Computed values

BrF2Na (R-3m, #166) (biaxial ε_∥ = -3.6%, (0001) plane) was studied in rMS-RPBEl, where its volume equals 19.7 Å³/atom. Within DFT-HSE06, Ca3IrO6 (Fm-3m, #225) (remark: doubtful: it includes the strain energy of another functional's geometry) is found to have a formation energy of -1.95 eV/atom.